Computed values

At the r²SCAN level, a (10-11)-oriented surface of CaPt6B2 (#191) (14.4 Å film) shows a mean nearest-neighbor separation of 2.224 Å, an extent of the slab's atomic coordinates along the surface normal of 12.64 Å and a smallest interatomic separation of 2.083 Å.
According to r²SCAN, substitutional As on the Al site in Pt2CuAl (#123) (1 in 8) has a unit-cell edge length a of 3.960 Å, a cell length c of 3.537 Å, an avg. dopant–NN distance (12 neighbors) of 2.734 Å and a relative change in volume per atom of 0.832 %.
At the r²SCAN level, a neutral missing Ge atom (site 6 of 6) in ordered Sn0.125Ge0.75Si0.125 (#160) (32-atom cell) shows a mean radial displacement of the defect's first coordination shell (positive outward) of -0.098 Å and a maximum displacement of a host atom from its unrelaxed position of 0.522 Å.
According to PBEsol, Sr2P (#166) has a calculated energy gap of 0.00 eV.